Formula & Symmetry & Case & Theory & Remark & Result & observed \\
\hline
Ba$_{3}$Pt$_{4}$Sb$_{4}$ & Immm & - & r2SCAN+rVV10 & - & ρ 9.40 g/cm^3; ΔE vs. competing phases 39 meV/atom; E$_{coh}$ per atom 4.80 eV/atom; DOS at E$_{F}$ 0.32 per eV per atom & - \\
CuCd$_{2}$GaTe$_{4}$ & I-4 & - & r2SCAN+rVV10 & no self-trapped carrier was found & self-trapping energy E$_{ST}$ of a hole 0.00 eV & - \\
Cd$_{4}$ZnSe$_{5}$ & R3m & - & the study of doping limits (r2SCAN+rVV10, against HSE06's band edges) & - & n-type doping limit below the conduction band minimum -0.62 eV; p-type doping limit relative to the valence band maximum -0.25 eV; lower of the two doping limits, each measured into the gap from its band edge -0.62 eV & - \\
ZnTi$_{15}$N$_{16}$ & Im-3m & - & r²SCAN & - & formation energy from the elements -1.82 eV/atom & - \\
CdBeGe$_{2}$N$_{4}$ & I-4 & (101) face & r²SCAN & may be polar & specific surface energy 1.84 J m-2 & - \\
C49 HfSi2 & Cmcm & - & r2SCAN+rVV10 & - & net magnetization 0.00 Bohr magnetons per atom & - \\
Fe$_{3}$Co$_{2}$ & R-3m & - & r²SCAN & - & site magnetic moment (max.) 3.00 μB; magnetic polarization J 2.47 T; absolute DOS spin polarization at E$_{F}$ 38 %; ferromagnetic stabilization energy relative to the lowest competing magnetic order 231 meV per magnetic atom & Co0.4Fe0.6 (alloy): saturation magnetisation 2.43 T (film, electrodeposited with boron reducer, annealed at 200 C) \\
GdBN$_{2}$ & R-3c & - & HSE06 & - & calculated E$_{g}$ (direct) 3.29 eV & - \\
zinc-blende CdTe & F-43m & - & DD-r2SCANH with spin-orbit coupling & - & calculated energy band gap 1.57 eV & band gap 1.44 eV (cubic, direct) \\
BaAg$_{2}$O$_{4}$ & I4$_{1}$/a & - & r2SCAN+U & - & bulk modulus B$_{0}$ 97 GPa & - \\
orthorhombic lanthanum indate & - & - & TASK & - & TASK-calculated energy separation between the lowest direct gap and the fundamental gap 0.00 eV & - \\
LuTa3O9 & P21/m & - & HSE06 & - & calculated E$_{g}$ (direct) 5.10 eV; calculated E$_{g}$^SOC 4.92 eV & - \\